Compound, Case, Method, ⁶⁷Zn electric quadrupole coupling e²qQ/h [MHz], Voronoi spin population of the atom [electrons]
zincite (ZnO), "In_Zn-Vac_Zn pair, charge 0, spin 1/2, about C1 symmetry, nucleus: Zn with 4 O at 1.96 to 1.98 Å, 4.8 Å from the atom with the most spin", DD-PBE0 on HSE06 geometries, -2.59, 0.001